{"formula": "Fe6Si", "sg": "R-3m", "xc": "DFT-r2SCAN", "N(E) within ~0.2 eV of E_F [states/eV per atom]": 0.619, "spin polarization around the Fermi energy [%]": -37.36, "max. atomic spin moment m_s [Bohr magnetons]": 2.554}
{"formula": "Ta3B4", "sg": "Immm", "case": "+1.2% biaxial strain in the (001) plane", "xc": "DFT-PBEsol", "N(E) within ~0.2 eV of E_F [states/eV per atom]": 0.273, "energy relative to the unstrained structure [meV atom⁻¹]": 5.471, "avg. in-plane stress (+ = tension) [GPa]": 7.576}
{"formula": "Ga₂Pt₄TaSc", "sg": "P6̄m2", "case": "at a pressure of 3 GPa", "xc": "HSE12s+SOC", "N(E) within ~0.2 eV of E_F [states/eV per atom]": 0.334}
{"formula": "Ti₃Si", "sg": "Pm3̄n", "case": "using the V₃Si cell parameters", "xc": "MS-B86bl", "N(E) within ~0.2 eV of E_F [states/eV per atom]": 1.065}
{"formula": "Zr6Ge2N", "sg": "P-31m", "xc": "DFT-PBEsol", "N(E) within ~0.2 eV of E_F [states/eV per atom]": 0.788, "shear modulus (VRH average) [GPa]": 25.58, "VRH-averaged elastic modulus E [GPa]": 70.90, "C11 [GPa]": 169.7, "C12 [GPa]": 65.02, "C13 [GPa]": 69.41}
{"formula": "PtVTiTe₆", "sg": "Cm", "xc": "vdW-DF-cx", "N(E) within ~0.2 eV of E_F [states/eV per atom]": 0.479, "spin polarization around the Fermi energy [%]": 38.36, "max. atomic spin moment m_s [Bohr magnetons]": 1.752}
{"formula": "HgPb₄S₄Te", "sg": "I4/m", "xc": "mBEEF", "N(E) within ~0.2 eV of E_F [states/eV per atom]": 0.152}
{"formula": "MnAuO₂", "sg": "R3̄m", "xc": "DFT-PBEsol", "N(E) within ~0.2 eV of E_F [states/eV per atom]": 0.522, "avg. Fermi velocity v_F [10⁵ m/s]": 2.213, "spin polarization around the Fermi energy [%]": 73.32, "max. atomic spin moment m_s [Bohr magnetons]": 3.678}